r²SCAN+rVV10 run on a-HfO2 with a surface OH coverage of 6.7 per nm², reaction O-H* + Hf(NMe2)4 → O-Hf(NMe2)3* + HNMe2 (Hf(NMe2)4 = tetrakis(dimethylamido)hafnium) at a full inhibitor layer of benzenethiol (bound by PhSH + OH* → C6H5S* + H2O; 4.2 per nm²), A = 1.19 nm² per cell (remark: not checked against measurements; a surface atom is drawn up, over an unknown barrier; one patch of a glass that a learned potential made) finished: reaction energy (from the separated reactants to the adsorbed products) = 1.37 eV
rev-vdW-DF2 run on surface reaction CHCHCHCH(CH)O* + O* ⟶ CHCHCHCH(C)O* + OH* on the Mo(111) slab (remark: not checked against measurements) finished: reaction energy (each species adsorbed separately) = -0.04 eV
HSE06-D3(BJ)//r²SCAN+rVV10 run on Si(100)-(2×1):H with one H on each dimer atom, etch step F2(g) → F (on a further Si and a further Si) + F (on the site's own Si), with the surface's Si-Si parted (the first reaction of F2 near the Si-Ge dimer bond of (*Ge)2(*GeH)SiH; Ge in place of three of the site's Si neighbours), surface area of 1.18 nm² per cell (remark: not checked against measurements) finished: reaction energy (from the separated reactants to the product) = -5.87 eV
rev-vdW-DF2 on r²SCAN+rVV10 geometries run on Hf2Si2O5N2 (amorphous), reaction Si-N + H2O → Si-OH + H-N of one molecule with one Si-N bond, lowest identified by screening such bonds (remark: the same calculation in r2SCAN+rVV10 missed its lab check on reaction energies; a learned potential made the glass; the search is unsure in glasses with a metal) finished: reaction energy (from the free gas and the empty glass, negative if favourable) = -2.06 eV
optB88-vdW//rev-vdW-DF2 run on surface dissociation step CH3N* + * → CH3* + N* on Al/Sc-terminated Al3Sc(111) (remark: not checked against measurements) finished: reaction energy (each species adsorbed separately) = 0.13 eV
optB88-vdW//rev-vdW-DF2 run on surface reaction H2O* + F* ⟶ HF* + OH* on the Ir(111) slab (remark: not checked against measurements) finished: reaction energy (each species adsorbed separately) = 0.34 eV
r²SCAN+rVV10 run on fluorosilicate glass (SiOF) with 7% F (modelled as Si36F8O68), reaction Si-O + H2 → Si-H + H-O of one molecule with one Si-O bond, at one 1.62 Å bond picked as typical, with the attacked Si bonded to 4 O, and the leaving O to 2 Si at an angle of 128° to the bond (remark: this method missed its lab check on reaction energies; the glass is a bond-switching model) finished: reaction energy (from the free gas and the empty glass, negative if favourable) = 1.24 eV
optB88-vdW//rev-vdW-DF2 run on loss of one H atom from adsorbed CH3CHCH to the surface, forming CH3CCH* and H*, on Si-terminated TaSi2(10-12) (remark: not checked against measurements) finished: reaction energy (each species adsorbed separately) = -0.02 eV